First-principles data

| Compound | System | Method | Remark | Ground-state-site segregation energy from an interstitial site in bulk TiSi₂ (negative if energetically favourable) [eV] |
|---|---|---|---|---|
| interstitial O at the (131) twin boundary in C54 TiSi2 | one solute atom per 0.73 nm², with a the shortest axis and c the longest | RPBE | not checked against measurements | -1.07 |